First-principles data

1. monoclinic Ga2IrY2 [C2/m]: r2SCAN meta-GGA elastic constant (C11) 145 GPa, elastic constant (C12) 71.2 GPa, elastic constant (C13) 56.2 GPa, elastic constant (C22) 140 GPa, elastic constant (C23) 82.4 GPa, elastic constant (C33) 139 GPa
2. triclinic W2La2O9: r2SCAN meta-GGA elastic constant (C45) 5.7 GPa, elastic constant (C46) 3.0 GPa, elastic constant (C56) -1.5 GPa
3. cubic FeBa2SbO6 [Fm-3m]: r2SCAN+U elastic constant (C11) 248 GPa, elastic constant (C12) 112 GPa, elastic constant (C44) 115 GPa
4. monoclinic CoZnF4 [C2/c]: r2SCAN+U elastic constant (C11) 150 GPa, elastic constant (C12) -3.5 GPa, elastic constant (C13) 58.8 GPa, elastic constant (C22) 88.3 GPa, elastic constant (C23) 19.1 GPa, elastic constant (C33) 162 GPa
5. tetragonal ZnPd6Y [P4/mmm]: r2SCAN meta-GGA elastic constant (C11) 174 GPa, elastic constant (C12) 129 GPa, elastic constant (C13) 141 GPa, elastic constant (C33) 175 GPa, elastic constant (C44) 72.8 GPa, elastic constant (C66) 58.2 GPa
6. trigonal Zn8HfSc3 [P3m1]: r2SCAN meta-GGA elastic constant (C11) 184 GPa, elastic constant (C12) 56.6 GPa, elastic constant (C13) 54.4 GPa, elastic constant (C33) 181 GPa, elastic constant (C44) 63.1 GPa, elastic constant (C14) -0.9 GPa
7. triclinic Mo2ULi2O10 [P-1]: r2SCAN meta-GGA elastic constant (C45) 1.4 GPa, elastic constant (C46) -1.3 GPa, elastic constant (C56) -0.2 GPa
8. monoclinic Zn3RhY2 [Cm]: r2SCAN meta-GGA elastic constant (C44) 30.7 GPa, elastic constant (C55) 33.4 GPa, elastic constant (C66) 22.6 GPa, elastic constant (C15) -2.5 GPa, elastic constant (C25) 12.1 GPa, elastic constant (C35) -1.4 GPa